DFT results

BN* dissociation to B* and N* on Ru/Si-terminated RuSi(110) (CsCl structure); r2SCAN+rVV10//rev-vdW-DF2 (remark: not checked against measurements; the surface itself rearranges); reaction energy relative to isolated adsorbed species, without coadsorbate interactions 0.79 eV
clean (100)-oriented MgO surface, In atom (bonded to 3 C, and to O of the surface) of intact adsorbed InMe3, surface concentration Γ = 0.71 nm⁻²; r2SCAN on r2SCAN+rVV10 geometries; ground-state partial charge on In from Bader analysis 1.23 e; q$_{Bader}$(In) with the core hole (hole charge included) 1.58 e; adsorbate Bader electron gain in the core-hole state (overstates charge transfer) 0.17
gas-phase reaction Mo(N(CH3)2)4 → MoH(N(CH3)2)3 + CH3NCH2; rev-vdW-DF2//PBE0-D3(BJ) (remark: not checked against measurements; a ground state's spin is unsure); Δ$_{r}$H(298 K) 188.7 kJ mol⁻¹
bare TiN(100), reaction Ru(EtCp)2 → C14H17Ru* + H* (by C-H scission, on the surface's metal atoms; Ru(EtCp)2 = bis(ethylcyclopentadienyl)ruthenium) at a full inhibitor layer of bis(dimethylamino)dimethylsilane (bound by SiMe2(NMe2)2 → SiC4H12N* + C2H6N*; 1.1 per nm²), less one molecule per cell,, 1.78 nm² cell; rev-vdW-DF2//r2SCAN+rVV10 (remark: not checked against measurements); reaction energy to the adsorbed products, relative to the separated reactants -0.96 eV
hydrogen interstitial defect in a-In-Zn-O, In/Zn = 1/2, charge +1, H bonded to an O whose In neighbours lie at 2.09 and 2.17 Å, next O at 1.81 Å from the H; r²SCAN (remark: a learned potential made the glass; this method's wavenumbers just missed their lab check); O-H stretching vibration wavenumber without anharmonic correction 3412 cm⁻¹; d_O-H 0.980 Å; Q$_{B}$(H) 0.61 e
carbon (C) (space group Fd$\bar{3}$m, #227), relaxed [100] tensile loading at a fixed hydrostatic pressure of 4 GPa, with the pressurized crystal as the stress and strain reference; RPBE (remark: past the first instability in r2SCAN); true tensile stress at 32.5% strain 200.5 GPa; true tensile stress at 35% strain 203.5 GPa; true tensile stress at 37.5% strain 204.5 GPa; true tensile stress at 40% strain 202.5 GPa; true tensile stress at 42.5% strain 199.2 GPa
disilicon dinitride oxide (Si$_{2}$N$_{2}$O) (space group Cmc2$_{1}$, #36), complex formed by the H interstitial and an O vacancy ($\mathrm{H_{i}}$–$\mathrm{V_{O}}$), charge -2, spin 1/2, about C1 symmetry, nucleus: N with 3 Si at 1.70 to 1.83 Å, 3.46 Å from the atom with the most spin; DD-PBE0 on HSE06 geometries; a$_{iso}$(¹⁴N) 41.1 MHz; dipolar hyperfine coupling T of ¹⁴N (A∥ = A$_{iso}$ + 2T) 1.82 MHz; ¹⁴N quadrupole coupling constant e²qQ/h -2.15 MHz; integrated spin magnetization in the atom's Voronoi volume 0.055 electrons
2×1-reconstructed Si$_{0.5}$Ge$_{0.5}$(100) surface, one H per dimer atom, etch step (*Ge)2(*GeH)SiF + HF(g) + H2O(g) → (*Ge)2SiF2 + *GeH2 + H2O(g) (HF breaking the Si-Ge dimer bond, with H2O as the proton's relay), site with one Si atom initially bonded to one F (1.61 Å) and three Ge (2.38, 2.39, 2.45 Å), 1.22 nm² surface cell; r2SCAN+rVV10 (remark: one random arrangement of the alloy; the saddle covers only a later part of the step); lower limit of the imaginary vibrational frequency at the transition state 306 cm⁻¹
O-vacancy defect in an a-Ga-Zn-O film composition of Ga:Zn = 1:2 (atomic), mean across sites; r²SCAN (remark: a learned potential made the glass; not checked against measurements; the RPA puts such levels lower in energy); trap depth E$_{c}$ − E$_{t}$ (2+/0) 0.00 eV; thermodynamic transition level ε(+2/0) measured downwards from the CBM, after any downhill hop in each charge state -0.09 eV; +2/0 charge transition level below the conduction-band edge, without any site change between charge states 0.16 eV
amorphous multicomponent oxide with In, Ga and Zn cations in a mole ratio of 3:2:1, Ga atom (neighbours O at 1.83, 1.83 and 1.83 Å; nearest metal In at 3.06 Å; 2.01 Å from the defect) at an O vacancy (charge +1; the missing O was bonded to 1 In, 2 Ga and 1 Zn; nearest metals In at 2.0 Å, Ga at 2.0 Å, Zn at 2.5 Å, Ga at 2.5 Å and Ga at 3.5 Å); r²SCAN (remark: not checked against measurements; a learned potential made the glass; this method's Ga and In couplings were 30 to 70% too small in two measured radicals; the isotropic part lacks core polarization; this form is never the stable one in HSE06); isotropic average Tr(A)/3 of the ⁶⁹Ga hyperfine tensor 639 MHz; smallest-magnitude principal component of the ⁶⁹Ga HFC tensor 588 MHz; ⁶⁹Ga HFC tensor principal value of intermediate magnitude 592 MHz; largest-magnitude ⁶⁹Ga A-tensor principal component 738 MHz
single Au atom on free-standing graphene with a V_C monovacancy, 4% biaxial tensile strain; rev-vdW-DF2 on r2SCAN+rVV10 geometries (remark: the same calculation in r2SCAN+rVV10 missed its lab check); binding energy at the global-minimum site with respect to the free atom, positive if bound 3.60 eV; relative energy of the permeation transition state (reference: isolated atom) -2.25 eV; energy at the global minimum site vs. adatom on the pristine sheet -3.15 eV; relative energy of the pass-through transition state (zero: adatom on pristine sheet) -1.80 eV
*SiHCl$_{2}$ → *SiHCl + *Cl on CoSi$_{2}$(111) (Si-terminated); rev-vdW-DF2 (remark: not checked against measurements); reaction energy relative to isolated adsorbed species, without coadsorbate interactions -0.01 eV